{"compound": "Co3Ni5Ge5Si3", "space_group": "Pm, #6", "method": "PW91", "remark": "doubtful: it includes the strain energy of another functional's geometry", "formation energy [eV per atom]": -0.35}
{"compound": "Ta2MoN3", "space_group": "R32, #155", "method": "r2SCAN", "formation energy [eV per atom]": -1.05}
{"compound": "NbWS4", "space_group": "C2/m", "system": "sheet, 1 layer", "method": "PBE+D3(BJ)", "formation energy [eV per atom]": -0.94}
{"compound": "ZrPtS4", "space_group": "Imma, #74", "method": "PBEsol", "remark": "doubtful: it includes the strain energy of another functional's geometry", "formation energy [eV per atom]": -0.88}
{"compound": "In2Ga4AsP5", "space_group": "Cm, #8", "method": "r2SCAN", "formation energy [eV per atom]": -0.44}
{"compound": "Y4S5O", "space_group": "P2_12_12, #18", "method": "LDA", "remark": "doubtful: it includes the strain energy of another functional's geometry", "formation energy [eV per atom]": -2.45}
{"compound": "Ge2Sc3BiSe4Te4", "space_group": "Pmm2, #25", "method": "MACE-MPA-0 (machine-learned potential)", "formation energy [eV per atom]": -0.79}
{"compound": "MgSnN2", "space_group": "P3m1, #156", "method": "PBEsol", "remark": "doubtful: it includes the strain energy of another functional's geometry", "formation energy [eV per atom]": -0.32}
{"compound": "ScInO3", "space_group": "R-3, #148", "method": "LDA", "remark": "doubtful: it includes the strain energy of another functional's geometry", "formation energy [eV per atom]": -2.96}
{"compound": "η-AuSn4", "space_group": "Ccce", "measured": "AuSn4 (η, PtSn4 type, Aea2): formation enthalpy = -39.5 kJ/mol", "method": "PET-OMat-S (machine-learned potential)", "formation energy [eV per atom]": -0.09}
{"compound": "Ta2W4C3N3", "space_group": "Cm, #8", "method": "r2SCAN", "formation energy [eV per atom]": -0.57}
{"compound": "ZrTiSe4", "space_group": "P2/m, #10", "system": "2D form, 1 ML", "method": "LDA", "remark": "doubtful: it includes the strain energy of another functional's geometry", "formation energy [eV per atom]": -1.20}
{"compound": "zinc-blende InSb", "space_group": "F-43m", "measured": "formation enthalpy = -30.5 kJ/mol (cubic, 298 K)", "method": "PBEsol+D3(BJ)", "remark": "doubtful: it includes the strain energy of another functional's geometry", "formation energy [eV per atom]": 0.02}
{"compound": "GeSb2Te4", "space_group": "R3m, #160", "measured": "GeSb2Te4 (phase not stated): formation enthalpy = -92 kJ/mol", "method": "LAK", "remark": "doubtful: it includes the strain energy of another functional's geometry", "formation energy [eV per atom]": 0.01}
{"compound": "PAsO4", "space_group": "Pnma, #62", "method": "PBE+D3(BJ)", "formation energy [eV per atom]": -1.78}
{"compound": "K2PdBr4", "space_group": "P4/mmm, #123", "measured": "formation enthalpy = -908.8 kJ/mol, or -1.346 eV/atom", "method": "LDA", "remark": "doubtful: it includes the strain energy of another functional's geometry", "formation energy [eV per atom]": -1.37}